Calculated properties

According to hybrid DFT (HSE06), ordered In0.4Ga0.4Al0.2As (R3m) has a volume of 25.1 Å³/atom.

According to DFT-PBEsol, Mg3PCl3 (Pm-3m) (remark: doubtful) has a hole mass (harmonic mean over directions) of 0.655 m_e.

According to PET-OMAD-S (machine-learned potential), Ca3Sn2PbTe6 (C2/m) has a lowest optical phonon at the zone centre (negative if imaginary) of 19.91 cm⁻¹.

At the vdW-DF-cx level, TiHf2Ga (P4/mmm) shows a density of states within about 0.2 eV of the Fermi level of 0.836 states/eV per atom.